First-principles data

Calculations on In2PSb (P-4m2) (at 6 gigapascals) with MACE-MPA-0 (machine-learned potential) yield a volume of 23 Å³ per atom.
With hybrid DFT (HSE06), we obtain for Ta3Nb3W4Mo4 (Amm2) (Amm2 configuration, 33% heteroatomic pairs) a density of states within about 0.4 eV of the Fermi level of 0.533 states/eV per atom.
With PET-OMat-S (machine-learned potential), we obtain for SrAu2Ga2 (Fddd) a formation energy of -0.5 eV per atom.
Calculations on Zn6S5Te (R3) with PET-OMat-S (machine-learned potential) yield a bulk modulus of 63 GPa.
Calculations on TaTiSn2Se8 (C2/m) with DFT (r2SCAN) yield a mean distance from the Ta site to its 6 nearest neighbours of 2.596 Å.
With DFT-PBEsol, we obtain for tantalum digermanide (P4/nmm) a bulk modulus of 158 GPa.
With DFT (r2SCAN), we obtain for HfZrPt2AlBi (I-4) a volume of 21 Å³ per atom.
With hybrid DFT (HSE06), we obtain for Eu2Zn2GeSn (P-6m2) (remark: doubtful: it relaxed to a cell whose proportions differ from the given one's by over 8%) an elastic constant C13 of 24.68 GPa, an elastic constant C33 of 44.77 GPa, an elastic constant C44 of 35.23 GPa, a largest spin moment on one atom of 6.988 μB, a Poisson's ratio (Hill average) of 0.185 and a longitudinal speed of sound in a polycrystal of 3.644 km/s.
Calculations on PdPtSi2 (P4mm) (+1% uniaxial strain along [100]) with DFT-PBEsol yield a calculated band gap of 0.0 eV.
Calculations on Hg4SSe2Te (I-42m) with DFT (r2SCAN) yield a volume of 30 Å³ per atom.
With DFT (r2SCAN), we obtain for pyrite-type SiN2 (biaxial ε∥ = +2.4%, (001) plane) a calculated band gap of 5.4 eV.
Calculations on Cr3Sn (Pm-3n) with DFT-PBEsol yield a Poisson's ratio (Hill average) of 0.308, a longitudinal speed of sound in a polycrystal of 6.336 km/s, a transverse speed of sound in a polycrystal of 3.336 km/s and an elastic Debye temperature of 469.4 K.
With mBEEF, we obtain for Sc5Sb (Cmmm) (on the lattice of Ti5Sb) a density of states within about 0.2 eV of the Fermi level of 1.335 states/eV per atom.
Calculations on Rh3Zn2In (P4/mmm) with DFT (LDA) yield a density of states within about 0.2 eV of the Fermi level of 0.393 states/eV per atom.
Calculations on PbGeSi4N8 (I-4) with BEEF-vdW yield a formation energy of -0.4 eV per atom.
Calculations on Cu4O3 (I41/amd) with DFT-PBEsol yield a magnetic moment of 0.1 μB per atom.